DFT results

crystal  system  method  remark  calculated mean energy of the second-lowest minority-spin impurity band in the gap above the valence band edge [eV]  calculated onset of the second-lowest minority-spin impurity band within the bandgap above E_VBM [eV]  calculated E_max of the second-lowest minority-spin gap-state band above the VB edge [eV]  occupation fraction of the 2nd-lowest minority-spin gap-state band [%]  on-site N weight of the second-lowest spin-minority impurity band within the band gap [%]  share of the second-lowest minority-spin intragap impurity band carried by the host atoms adjacent to the N dopant [%]
4H-SiC (P63mc) doped with 3.8×10²⁰ cm⁻³ N (0.781% of the Si sublattice)  uncharged dopants in a regular array, each on a quasi-cubic site next to 4 carbon atoms, r2SCAN lattice as before doping, mirror-only site symmetry, SOC ignored  DFT-r2SCAN  not checked against measurements; another form is close in energy, and other methods may prefer it  2.10  1.89  2.21  0.0  26  31